DFT results

Within a mean-field microkinetic model on RPBE//rev-vdW-DF2 (worse than guessing on published processes), the thermal ALD cycle MoOCl4 / purge / HCOOH / purge for Mo on Mo(110) (doses: 10 Pa for 2 s then 100 Pa for 10 s, with 5 s purges) (remark: this model missed its lab check; saturation is unsure, as dense layers rebuild the surface; no growth of Mo, with solid Mo4O11 favoured; that may be false, as this functional puts deposition too far uphill) is found to have a net areal density of Mo atoms added per cycle at 100 °C of 0.00 atoms/nm², a net areal density of Mo atoms added per cycle at 200 °C of 0.00 atoms/nm², a net areal density of Mo atoms added per cycle at 300 °C of 0.00 atoms/nm² and a net areal density of Mo atoms added per cycle at 400 °C of 0.00 atoms/nm².

Within a mean-field microkinetic model on r2SCAN+rVV10//rev-vdW-DF2 (worse than guessing on published processes), thermal ALD of Mo3Si on Si-terminated Mo3Si(110) using Mo(N(CH3)2)4 followed by Si3H8 (doses: 10 Pa for 2 s then 100 Pa for 10 s, with 5 s purges) (remark: this model missed its lab check; growth from the precursor alone may be false; the model has no sink for the precursor's carbon, so any that stays limits growth; saturation is unsure, as dense layers rebuild the surface; no growth of Mo3Si, with solid SiC favoured; that may be false, as this functional puts deposition too far uphill; the precursor alone deposits more if its residues can form a compound; not yet steady) is found to have a net areal density of Mo atoms added per cycle at 200 °C of 0.061 atoms/nm² and a net areal density of Si atoms added per cycle at 200 °C of 0.12 atoms/nm².